Calculated properties

SG4 predicts that orthorhombic CSc4Se3 (Cmmm) has a V/N of 17.8 Å^3/atom.
SCAN+rVV10 predicts that bismuth substituting for silicon (BiSi) (site 1 of 3) in tetragonal cobalt hafnium zirconium silicide Co6HfZr2Si6 (I4/mmm) (4.17% Bi doping) has a near-Fermi-level density of states (DOS, window half-width ≈ 0.4 eV) of 0.495 states/eV per atom.
CHGNet 0.3.0 (machine-learned potential) gives rhombohedral lanthanum nickel zinc oxide La2NiZnO6 (R-3) a V/N of 11.9 Å^3/atom.
r2SCAN meta-GGA predicts that the (100) double perovskite SFMO surface (I4/m) (5.5 Å slab) has an average nearest-neighbour interatomic distance of 1.945 Å, a slab thickness d between the centres of the outermost atoms of 5.161 Å and a shortest interatomic distance d_min of 1.778 Å.